compound  symmetry  system  method  remark  ΔE<sub>b</sub> for electron capture, q = 0 (classical, from potential energy curves along the configuration coordinate) [eV]  classical activation energy for hole capture at charge -1, from the CC diagram [eV]
zinc-blende InP  F-43m  Ga on P's site, net spin 2 μB at charge 0 and 1 μB at charge -1  DD-r2SCAN  the spin is unsure; the carrier changes its orbital on the way; from an extrapolated curve; such barriers missed their lab check, and real ones can be far lower  0.14  0.43